Calculated properties

cubic PbCdTe₂ (space group Fd3̄m, No. 227); MS2 (remark: doubtful: it includes the strain energy of another functional's geometry); ΔE vs. R3̄m order -2.550 meV atom⁻¹
L10 CoNi (space group P4/mmm); EAM (force field); ΔE vs. R3̄m order 28.60 meV atom⁻¹
SnGeTe2 (space group P4/mmm); PET-OMAD-S (machine-learned potential); ΔE vs. R3̄m order 22.93 meV atom⁻¹
cubic HfWC₂ (space group Fd3̄m, No. 227); PW91 (remark: doubtful: it includes the strain energy of another functional's geometry); ΔE vs. R3̄m order 9.942 meV atom⁻¹